Simulation summary

When Nd$_2$SnTe [I4$_1$/amd, #141] is calculated with r²SCAN, the crystal density is 6.78 g/cm3, the energy relative to competing phases is -4 meV per atom and the DOS at E$_F$ is 0.18 per eV per atom.
When HgCo$_{15}$(CO$_3$)$_{16}$ [R$\bar{3}$, #148] is calculated with r2SCAN+U, the crystal density is 4.45 g/cm3 and the energy relative to competing phases is 5 meV per atom.
We ran r²SCAN on Zr$_4$Os$_2$N [Fd$\bar{3}$m, #227] and found that its crystal density is 10.61 g/cm3, its energy relative to competing phases is 34 meV per atom, its E$_{coh}$ per atom is 7.14 eV/atom and its DOS at E$_F$ is 0.34 per eV per atom.
We ran r²SCAN on hexagonal gallium(III) sulfide [P6$_1$, #169] and found that its crystal density is 3.56 g/cm3, its energy relative to competing phases is -32 meV per atom and its E$_{coh}$ per atom is 3.70 eV/atom. Experimentally, Ga2S3 (Cc) has a cohesive energy of 3.92 eV per atom (heats of formation). Experimentally, Ga2S3 (hexagonal) has a density of 3.7 g/cm³.